DFT results

Calculations on a (100)-cut slab of BaMnN3 (thickness t ≈ 8 Å (ordered-cell indices)) with r2SCAN meta-GGA yield an electronic density of states near the Fermi level (within about 0.2 eV) of 0.408 states/eV per atom.
Calculations on the (100) face of Ni3Al2 [No. 43] (6.3-Å-thick slab) with r2SCAN+rVV10 yield an electronic density of states near the Fermi level (within about 0.2 eV) of 0.634 states/eV per atom.
Calculations on the (010) face of VNiGe [No. 11] (6.1-Å-thick slab) with r2SCAN+rVV10 yield an electronic density of states near the Fermi level (within about 0.2 eV) of 0.880 states/eV per atom.
With WC, we obtain for the (110) face of Nb5Ru3 [No. 123] (6.7-Å-thick slab) an electronic density of states near the Fermi level (within about 0.2 eV) of 1.035 states/eV per atom.
With vdW-DF-C09, we obtain for the (110) face of Pt2NiCu3 [No. 12] (10.1-Å-thick slab) an electronic density of states near the Fermi level (within about 0.2 eV) of 0.852 states/eV per atom.
Calculations on Mn2FeAs [No. 216] with DFT (PBEsol) yield an electronic density of states near the Fermi level (within about 0.2 eV) of 0.776 states/eV per atom, an average band velocity magnitude at E_F of 1.688 10⁵ m/s, a degree of spin polarisation around E_F of 96.83 %, a G_VRH of 88.43 GPa, an E_Hill of 235.8 GPa and a C11 of 305.1 GPa.
With r2SCAN meta-GGA, we obtain for the (001) face of CoSn4 [No. 142] (5.8-Å-thick slab) (remark: doubtful) an electronic density of states near the Fermi level (within about 0.2 eV) of 0.704 states/eV per atom.
Calculations on a (110)-cut slab of CaScAu4 (roughly 10 Å in thickness, outermost Au sites occupied by Cu) with r2SCAN meta-GGA yield an electronic density of states near the Fermi level (within about 0.2 eV) of 0.558 states/eV per atom.
Calculations on the (010) face of Sc2WBiO8 [No. 65] (6.9-Å-thick slab) with r2SCAN meta-GGA yield an electronic density of states near the Fermi level (within about 0.2 eV) of 0.139 states/eV per atom.
Calculations on the (11-20) face of ScVB4 [No. 191] (4.5-Å-thick slab) with DFT (PBEsol) yield an electronic density of states near the Fermi level (within about 0.2 eV) of 0.679 states/eV per atom.
Calculations on the (110) face of Rh8Cu [No. 139] (16.9-Å-thick slab) with HSE06 hybrid DFT yield an electronic density of states near the Fermi level (within about 0.2 eV) of 1.018 states/eV per atom.
With MS0, we obtain for the (110) face of TaWSi4 [No. 123] (11.4-Å-thick slab) an electronic density of states near the Fermi level (within about 0.2 eV) of 0.523 states/eV per atom.
With DFT (PBEsol), we obtain for MgTaNi2 [No. 123] an electronic density of states near the Fermi level (within about 0.2 eV) of 0.575 states/eV per atom, an average band velocity magnitude at E_F of 3.843 10⁵ m/s, a G_VRH of 53.76 GPa, an E_Hill of 139.6 GPa, a C11 of 181.7 GPa and a C12 of 112.1 GPa.
Calculations on Ba2MgSn6 [No. 164] with r2SCAN+rVV10+SOC (remark: doubtful) yield an electronic density of states near the Fermi level (within about 0.2 eV) of 0.423 states/eV per atom.
Calculations on Fe5Ir [P4/mmm] with r2SCAN+rVV10 yield an electronic density of states near the Fermi level (within about 0.2 eV) of 0.483 states/eV per atom, a degree of spin polarisation around E_F of -34.25 % and a largest atomic spin magnetic moment of 3.081 μ_B.
Calculations on the (10-11) face of Co7Pt6 [No. 166] (12.1-Å-thick slab) with DFT (PBEsol) yield an electronic density of states near the Fermi level (within about 0.2 eV) of 1.172 states/eV per atom, a degree of spin polarisation around E_F of -72.95 % and a largest atomic spin magnetic moment of 2.000 μ_B.
Calculations on the (10-10) face of Ni6Zn2Ge [No. 189] (17.6-Å-thick slab) with r2SCAN meta-GGA yield an electronic density of states near the Fermi level (within about 0.2 eV) of 0.766 states/eV per atom.
With DFT (PBEsol), we obtain for the (11-20) surface of PdNiAuIn2 [P3m1] (8.7 Å film) (remark: doubtful) an electronic density of states near the Fermi level (within about 0.2 eV) of 0.533 states/eV per atom.
With DFT (PBEsol), we obtain for a (10-11)-cut slab of PtAg (approximately 9 Å in thickness, {20-21}-oriented in the parent hexagonal frame, gold in place of the outermost silver) an electronic density of states near the Fermi level (within about 0.2 eV) of 0.855 states/eV per atom.
With DFT (PBEsol), we obtain for the (10-11) face of RuCo6 [No. 148] (4.1-Å-thick slab) an electronic density of states near the Fermi level (within about 0.2 eV) of 1.444 states/eV per atom, a degree of spin polarisation around E_F of -41.56 % and a largest atomic spin magnetic moment of 1.945 μ_B.
With DFT (PBEsol), we obtain for a (001)-cut slab of FeCoNi (slab thickness of about 11 Å, indexed in the ordered cell, Fe atoms nearest the surface replaced with Mn) an electronic density of states near the Fermi level (within about 0.2 eV) of 0.991 states/eV per atom and a largest atomic spin magnetic moment of 3.660 μ_B.
Calculations on the (110) surface of Sr2IrGe [Amm2] (9.5 Å film) with vdW-DF2 yield an electronic density of states near the Fermi level (within about 0.2 eV) of 0.592 states/eV per atom.
With DFT (PBEsol), we obtain for the (11-20) face of BaSrCuGe [No. 160] (6.5-Å-thick slab) an electronic density of states near the Fermi level (within about 0.2 eV) of 0.650 states/eV per atom.
Calculations on the (111) face of Ni2As [No. 225] (9.3-Å-thick slab) with HSE06 hybrid DFT yield an electronic density of states near the Fermi level (within about 0.2 eV) of 0.612 states/eV per atom.
With rev-vdW-DF2, we obtain for the (001) face of Ca3RhCu [No. 59] (12.9-Å-thick slab) an electronic density of states near the Fermi level (within about 0.2 eV) of 0.418 states/eV per atom.
With DFT (PBEsol), we obtain for the (100) surface of BaAg3In [I4mm] (7.5 Å film) an electronic density of states near the Fermi level (within about 0.2 eV) of 0.597 states/eV per atom.
Calculations on the (001) face of Fe5Co6Al [No. 71] (11.9-Å-thick slab) with r2SCAN meta-GGA yield an electronic density of states near the Fermi level (within about 0.2 eV) of 0.377 states/eV per atom, a degree of spin polarisation around E_F of -15.89 % and a largest atomic spin magnetic moment of 3.161 μ_B.
Calculations on LaIrAs2 [No. 166] with GAM (remark: doubtful) yield an electronic density of states near the Fermi level (within about 0.2 eV) of 0.065 states/eV per atom.
Calculations on ZrIr2In [No. 139] with r2SCAN meta-GGA yield an electronic density of states near the Fermi level (within about 0.2 eV) of 0.234 states/eV per atom and an average band velocity magnitude at E_F of 8.580 10⁵ m/s.
Calculations on the (010) surface of Ti2Se3 [P21/m] (8.8 Å film) with GAM yield an electronic density of states near the Fermi level (within about 0.2 eV) of 0.631 states/eV per atom.
Calculations on Co5Ga4Al [No. 123] with DFT-LDA yield an electronic density of states near the Fermi level (within about 0.2 eV) of 0.645 states/eV per atom.
Calculations on the (001) face of La6ZnGa5 [No. 71] (7.9-Å-thick slab) with DFT (PBEsol) yield an electronic density of states near the Fermi level (within about 0.2 eV) of 1.212 states/eV per atom.